DFT results

- LuScTi2O7 (C2/m): HSE06 (remark: doubtful: it includes the strain energy of another functional's geometry) ΔE vs. C2 order -2.702 meV per atom
- Sn₂PbBaO₆ (P4/mmm), +1% uniaxial strain along [001]: r2SCAN volume per atom 14 Å^3/atom
- W2VGe2Si4 (C2/m): PET-OMAD-S (machine-learned potential) volume per atom 14 Å^3/atom
- Bi₄AsO₄I (C2/m), +0.75% uniaxial strain along [100]: SevenNet-l3i5 (machine-learned potential) volume per atom 21 Å^3/atom
- ordered CdZr₀.₅Ti₀.₅O₃ (P4/mmm): MACE-MPA-0 (machine-learned potential) lowest optical-branch frequency at the BZ center (negative for an imaginary mode) -224.5 cm^-1
- A15 Ta3Ge (Pm-3n): optB88-vdW (remark: doubtful: it includes the strain energy of another functional's geometry) formation energy -0.1 eV atom⁻¹
- Ta3Nb4N7 (C2/m), at 3 GPa: LDA electronic density of states near the Fermi level (within about 0.4 eV) 0.376 states/eV per atom
- GaScO₃ (R3c): PBE volume per atom 11 Å^3/atom